First-principles data

The (010) surface of In2AlAs2Sb (Cm) (8.6 Å film) was studied in GGA-PBEsol, where its ionization potential equals 4.90 eV. Within HSE, a (1 1 0)-oriented surface of Ge₃C₂ (Imm2, orthorhombic) (8.1 Å thick film) is found to have an ionization potential of 4.86 eV. The (11-20) surface of In3Al2Sb5 (R3m) (6.8 Å film) was studied in TASK, where its ionization potential equals 4.91 eV. A (0 1 0)-oriented surface of HgCd₃S₃Se (Cm, monoclinic) (6.3 Å thick film) was studied in GGA-PBEsol, where its ionization potential equals 5.92 eV. Within r2SCAN+D3(BJ), a sheet of Cu2SnCl6 (R3) (1 layer) is found to have an ionization potential of 6.09 eV. A (0 0 1)-oriented surface of MgS₂ (Pa3̄, cubic) (12.1 Å thick film) was studied in TM, where its ionization potential equals 5.62 eV. The (11-20) surface of GeSi6C (R3m) (3.7 Å film) was studied in GGA-PBEsol, where its ionization potential equals 5.01 eV. A (100) thin film of KMnF₃ (potassium manganese trifluoride) (thickness ≈ 9 Å, Cl substituted for the outermost F) was studied in HSE12, where its ionization potential equals 7.49 eV. The (10-10) surface of KRhSe2 (P-3m1) (9.9 Å film) was studied in TASK, where its ionization potential equals 3.78 eV. A sheet of ScGe2Sb3Te8 (Cm) (1 layer) was studied in rVV10 (remark: doubtful), where its ionization potential equals 4.76 eV. Within HSEsol, a (100) thin film of AlBiO₃ (slab thickness of about 8 Å, surface indexed in the ordered cell) is found to have an ionization potential of 6.24 eV. Within LDA, a neutral v_{Se} center (site 4 of 5) in a sheet of Ga₆Se₅S (36-site supercell) is found to have an ionization potential of 5.55 eV. Within HSE, a (1 0 0)-oriented surface of TlHF₂ (I4/mcm, tetragonal) (8.8 Å thick film) is found to have an ionization potential of 7.70 eV. Within HSE, a (1 0 0)-oriented surface of Al₅NP₃As (Imm2, orthorhombic) (7.5 Å thick film) is found to have an ionization potential of 5.67 eV. Within revTPSS, the (11-20) surface of Mg2SeTe (R3m) (6.6 Å film) is found to have an ionization potential of 5.75 eV. Within GGA-PBEsol, the (001) surface of Cs2PaF7 (C2/c) (3.5 Å film) is found to have an ionization potential of 7.53 eV. A (1 1 0)-oriented surface of Sn₂SrTe₃ (Pmc2₁, orthorhombic) (12.1 Å thick film) was studied in GGA-PBEsol, where its ionization potential equals 4.28 eV. Within HSE, a (1 0 0)-oriented surface of Pb₂AcNaS₄ (I4/mmm, tetragonal) (14.8 Å thick film) is found to have an ionization potential of 4.60 eV. Within HISS, a (1 1 0)-oriented surface of Cd₄S₃Se (Pmn2₁, orthorhombic) (10.9 Å thick film) is found to have an ionization potential of 6.92 eV. Within rev-vdW-DF2, a (112̄0)-oriented surface of Pb₂HgSr₄ (R3̄m, rhombohedral) (8.5 Å thick film) is found to have an ionization potential of 3.18 eV. Within r²SCAN, the (010) surface of MgCd2Te3 (Cc) (13.7 Å film) is found to have an ionization potential of 5.69 eV. Within HSE, a sheet of InSiTe3 is found to have an ionization potential of 5.70 eV. Within HSEsol, a (1 0 0)-oriented surface of Zn₂CdTe₃ (Cmc2₁, orthorhombic) (6.6 Å thick film) is found to have an ionization potential of 6.13 eV. Within GGA-PBEsol, Te substituting for S (site 2 of 3) in a sheet of HfPt2S3Se3 (1 in 9) is found to have an ionization potential of 5.30 eV.